Computed values

1. Nb3MoRu2 (space group Cmmm, no. 65), (010) face, 13.4 Å thick film: PET-OMat-S (machine-learned potential) γ_surf 2.05 J/m²
2. Mn4AuC2As (space group P-6m2, no. 187), (11-20) face, 5.9 Å thick film: HSE06 (remark: doubtful: it includes the strain energy of another functional's geometry) γ_surf 1.05 J/m²
3. Y2ZrP3 (space group I4/mmm, no. 139), (100) face, 3.9 Å thick film: r2SCAN γ_surf 1.38 J/m²
4. RhPdZnGa (space group P4mm, no. 99), (110) face, 10.7 Å thick film: PBEsol γ_surf 1.45 J/m²
5. TaW4 (space group I4/m, no. 87), (100) face, 14.2 Å thick film: EAM (force field) γ_surf 2.79 J/m²
6. K2Ni3Se4 (space group Fddd, no. 70), (010) face, 7.8 Å thick film: r2SCAN γ_surf 0.82 J/m²
7. Co2AgAl (space group P-6m2, no. 187), (11-20) face, 5.3 Å thick film: HSE06 (remark: doubtful: it includes the strain energy of another functional's geometry) γ_surf 1.36 J/m²
8. SrRu2Ge2 (space group I4/mmm, no. 139), (101) face, 7.9 Å thick film: MACE-MPA-0 (machine-learned potential) γ_surf 1.34 J/m²